{"compound": "amorphous phase of In-Ga-Zn-O with 5:1:6 cation stoichiometry", "system": "nearest metal to an H on metal at an O vacancy holding two H (charge 0)", "method": "r²SCAN", "remark": "such values missed their lab check; a learned potential made the glass; some sites include a lasting rearrangement of the glass", "magnitude of the ⁶⁷Zn quadrupole coupling constant C_Q, averaged over 6 sites where the metal is Zn [MHz]": 18.2, "minimum magnitude of the ⁶⁷Zn quadrupolar coupling constant C_Q over 6 sites where that atom is Zn [MHz]": 5.2, "unsigned ⁶⁷Zn QCC (C_Q), max. over 6 Zn sites [MHz]": 33.1, "standard deviation (1σ) of the magnitude of the ⁶⁷Zn quadrupolar coupling constant C_Q over 6 Zn sites [MHz]": 9.5, "⟨abs(C_Q)⟩ of ⁶⁷Zn over 3 sites bonded to 3 O and 1 H [MHz]": 20.6, "⟨abs(C_Q)⟩ of ⁶⁷Zn over 3 sites bonded to 4 O and 1 H [MHz]": 15.7}